{"compound": "diamond cubic Si", "space_group": "Fd-3m", "system": "interstitial Re, charge 0, spin 1/2, about D2 symmetry, nucleus: Si with 4 Si at 2.35 to 2.36 Å, 5.95 Å from the atom with the most spin, mean of 4 alike", "method": "r2SCAN on HSE06 geometries", "remark": "sensitive to the k-mesh; the isotropic part lacks core polarization", "²⁹Si isotropic hyperfine coupling constant [MHz]": -16.3, "anisotropic ²⁹Si hyperfine constant b (A∥ = a + 2b) [MHz]": -0.91}